CuAu-ordered GaAlAs$_{2}$ in P$\bar{4}$m2, -0.5% biaxial strain in the (001) plane; GFN1-xTB (tight binding); strain energy per atom: 0.300 meV atom⁻¹; average in-plane stress (tensile positive): -0.426 GPa
lithium zinc tin sulfide (Li$_{2}$ZnSnS$_{4}$) in I$\bar{4}$; r2SCAN meta-GGA; density ρ: 3.183 g/cc; average nearest-neighbor distance ⟨d$_{NN}$⟩: 2.370 Å; lattice parameter a: 5.628 Å; lattice parameter c: 10.74 Å; average of the 4 shortest interatomic distances from the Li site: 2.430 Å [observed: Li2ZnSnS4 (phase not stated): density = 3.173 g/cm³ (calculated from X-ray cell)]